DFT results

## tetragonal ordered Cd$_{0.5}$Hg$_{0.5}$Sn$_{0.5}$Si$_{0.5}$Bi$_{2}$ [I-4]
DFT-HSE06 results
formation energy referenced to the I-4 phases of Hg$_{2}$SnSiBi$_{4}$ and Cd$_{2}$SnSiBi$_{4}$: 1.422 meV per atom